Crystal  Symmetry  System  Functional  Remark  Near-Fermi-level density of states (DOS, window half-width ≈ 0.2 eV) [states/eV per atom]
Bi2Se3  R-3m  -  LDA  -  0.266
TiWO5  Amm2  +2.4% biaxial strain parallel to (001)  GGA-PBEsol  doubtful: the average over energy may be far from the value at the Fermi level itself, and can even change the other way  0.087